According to detailed balance with unit sticking on RPBE//rev-vdW-DF2, RhCl3 adsorbed on the Rh (111) facet (remark: the same calculation in rev-vdW-DF2 missed its lab check on binding energies; some starts fell apart, so it may be short-lived) has a log₁₀ of the desorption rate coefficient in s⁻¹ at 200 °C of -14.5, a log₁₀ of the desorption rate coefficient in s⁻¹ at 300 °C of -9.0 and a log₁₀ of the desorption rate coefficient in s⁻¹ at 400 °C of -5.1.

According to r²SCAN, V solute atom at an Cu lattice site, coherent TB on (111), in copper in Fm$\bar{3}$m, #225 (remark: not checked against measurements) has a segregation energy at the site closest to the fault plane (negative = bound) of 0.030 eV and a minimum segregation energy among sites near the fault, negative if attractive of -0.004 eV.